DFT results

- gas-phase reaction InMe3(OH2) → InMe3 + H2O: a collision-limit estimate on PBE0-D3(BJ) (remark: not checked against measurements; at the collision or kT/h limit) log10(k∞,max/s⁻¹) at 300 °C 13.1, log10(k∞,max/s⁻¹) at 400 °C 13.1